| formula | space group | system | theory | remark | result |
|---|---|---|---|---|---|
| (101) surface of α-cristobalite SiO2 with a single-silanol density of 4.9 nm⁻² | - | O atom (in C9H17N2O3Zr; bonded to C and O; accepting an H bond from O; one of 2 alike) of the adsorbed product of the step O-Zr(C5H5)(NMe2)2* + O3 → O-Zr(NMe2)2(C5H5O3)* (earlier: ZrCp(NMe2)3 binds at O-H and loses NMe2 as HNMe2), coverage 0.61 per nm² | r2SCAN ΔSCF on r2SCAN+rVV10 geometries | not checked against measurements; the product may have lower forms; less sure, as electrons probably drifted into a level that the hole pulls down | O 1s binding energy minus that of O bonded to O in gaseous O3 -2.47 eV; O 1s final-state shift with respect to O bound to O in gas-phase O3 -2.22 eV |
| Ga-Zn-O in the amorphous phase (Ga:Zn at. ratio 1:2) | - | O atom (neighbours Ga at 1.88 Å (which has 4 O), Zn at 1.97 Å (4 O), Zn at 2.02 Å (4 O), Zn at 2.42 Å (5 O)), defect-free, quenched sample 7 | r2SCAN ΔSCF | not checked against measurements; a learned potential made the glass | XPS chemical shift ΔEb of the O 1s level relative to its mean in the defect-free film -0.27 eV |
| cubic Y2O3 | Ia-3 | Si on Y's site next to a vacancy of Y, charge -2, on the Y site with 6 O at 2.25 to 2.33 Å, atom: O with 3 Y at 2.13 to 2.22 Å, 2.6 Å from the defect | HSE06 ΔSCF on r2SCAN geometries | such values missed their lab check | O 1s core-level shift relative to the perfect crystal -1.31 eV |
| amorphous phase of In-Ga-Zn-O with 2:1:1 cation stoichiometry | - | O atom (of a hydroxyl; neighbours Zn at 2.07 Å (which has 4 O), Zn at 2.07 Å (4 O), In at 2.45 Å (4 O); H at 0.971 Å; 0.97 Å from the defect) at interstitial H (charge -1; as a hydroxyl; nearest metals Zn at 2.4 Å, Zn at 2.4 Å, Ga at 2.8 Å, In at 2.9 Å and Ga at 3.0 Å) | LAK ΔSCF on r2SCAN geometries | a learned potential made the glass; it may ionize in a larger cell; metals trap two of the electrons, and in HSE06 such forms are almost never as stable as charge +1; without the cell's charged background, about 0.2 eV higher per unit of positive charge | XPS chemical shift ΔEb of the O 1s level relative to its mean in the defect-free film 0.40 eV |
| (0001) face of hexagonal-phase La2O3 after hydroxylation, with OH at an areal density of 10.0 nm⁻² | - | surface O atom (bonded to H and 2 La, and to C of the adsorbate; donating an H bond to O; 0.1 Å above the adsorbate-free surface's top heavy atom) beside intact adsorbed HCOOH, coverage 0.83 per nm² | PBEsol ΔSCF on r2SCAN+rVV10 geometries | its lab check passed, but had no case like this; one of several forms of this termination; the surface is metastable, as it has a lower form; the substrate's O line converged slowly; at best metastable, as a reacted form is lower; a bond of the surface opens; a little less sure, as it converged slowly | O 1s BE shift from the substrate signal 3.77 eV |
| surface-hydroxylated (0001) α-Al2O3 (areal density of bridging OH = 15.3 nm⁻²) | - | O atom (in C4H10AlO4; bonded to 2 O) of the adsorbed product of the step O-AlMe(OiPr)* + O3 → O-Al(OiPr)(OOOMe)* (earlier: AlMe2(OiPr) monomer binds at O-H and loses Me as CH4), coverage 0.73 per nm² | r2SCAN ΔSCF on r2SCAN+rVV10 geometries | not checked against measurements; the product may have lower forms; less sure, as electrons probably drifted into a level that the hole pulls down | ΔBE O 1s (ref. O bonded to 2 O in gas-phase O3) -8.60 eV; screening contribution to the O 1s CLS vs. O bonded to 2 O in gas-phase O3 -2.39 eV |
| W(001)/orthorhombic Hf0.5Zr0.5O2/W(001) stack with 6.0 extra O atoms per nm² | - | O atom (bonded to 1 W at 2.03 Å and 2 Zr at 2.12 to 2.15 Å; 3.1 Å from the defect's centre; 2.2 Å into the orthorhombic Hf0.5Zr0.5O2 from the electrode's outer plane that the polarization points towards) at N on O's site (in the electrode's outer plane that the polarization points towards) in a stack | LAK ΔSCF on r2SCAN geometries | atoms' shifts narrowly missed their lab check; one small model of the interface; the stack has a lower, rebuilt form; includes a wider rearrangement of the stack; atoms move off their sites | O 1s core-level shift (CLS) referenced to the same atom in the defect-free cell 0.73 eV |
| amorphous phase of In-Ga-Zn-O with 1:4:1 cation stoichiometry | - | O atom (neighbours Ga at 1.90 Å (which has 4 O), Ga at 1.91 Å (5 O), In at 2.18 Å (5 O)), defect-free, quenched sample 5 | LAK ΔSCF on r2SCAN geometries | not checked against measurements; a learned potential made the glass | XPS chemical shift ΔEb of the O 1s level relative to its mean in the defect-free film 0.30 eV |
| Ga-Zn-O in the amorphous phase (Ga:Zn at. ratio 5:1) | - | O atom (of a hydroxyl; neighbours Ga at 1.89 Å (which has 4 O), Zn at 2.02 Å (4 O), Zn at 2.20 Å (5 O); H at 1.007 Å; 1.01 Å from the defect) at interstitial H (charge +1; as a hydroxyl; nearest metals Ga at 2.4 Å, Zn at 2.5 Å, Zn at 2.5 Å, Ga at 2.6 Å and Ga at 2.8 Å) | LAK ΔSCF on r2SCAN geometries | a learned potential made the glass; without the cell's charged background, about 0.2 eV higher per unit of positive charge | XPS chemical shift ΔEb of the O 1s level relative to its mean in the defect-free film 1.29 eV |
| In-Zn-O in the amorphous phase (In:Zn at. ratio 1:1) | - | O atom (neighbours Zn at 1.95 Å (which has 4 O), Zn at 1.96 Å (4 O), In at 2.10 Å (3 O), In at 2.51 Å (5 O); 2.86 Å from the defect) at an O vacancy (charge 0; the missing O was bonded to 1 In and 2 Zn; nearest metals In at 1.2 Å, Zn at 1.8 Å, Zn at 1.8 Å, In at 3.4 Å and Zn at 3.5 Å) | r2SCAN ΔSCF | not checked against measurements; a learned potential made the glass | XPS chemical shift ΔEb of the O 1s level relative to its mean in the defect-free film 0.03 eV |
| In-Ga-O in the amorphous phase (In:Ga at. ratio 1:5) | - | O atom (neighbours Ga at 1.85 Å (which has 4 O), Ga at 1.97 Å (5 O), In at 2.07 Å (4 O)), defect-free, quenched sample 7 | LAK ΔSCF on r2SCAN geometries | not checked against measurements; a learned potential made the glass | XPS chemical shift ΔEb of the O 1s level relative to its mean in the defect-free film 0.24 eV |
| SiO2/strained-Si0.75Ge0.25(110) (in-plane lattice constant of Si) | - | O atom (bonded to 2 Si at 1.64 Å with an angle of 123°; 2.7 Å from the defect's centre; 3.6 Å into the amorphous SiO2 from the interface) at a Si dangling bond (backed by three O) with added OH (charge 0; 4.5 Å into the amorphous SiO2 from the interface) in a stack | r2SCAN ΔSCF on HSE06 geometries | atoms' shifts narrowly missed their lab check; one small model of the interface | O 1s core-level shift (CLS) referenced to the same atom in the defect-free cell 0.36 eV |